DFT results

Compound; Symmetry; Case; Theory; Result
SmAuO2; #166; -; r2SCAN meta-GGA; magnetic moment 1.25 μB/atom
TaNbC2; #8; on the lattice of TaNbN2; r2SCAN meta-GGA; "mean distance to the nearest neighbour 2.038 Å; mean distance from the C site to its 4 nearest neighbours 2.060 Å"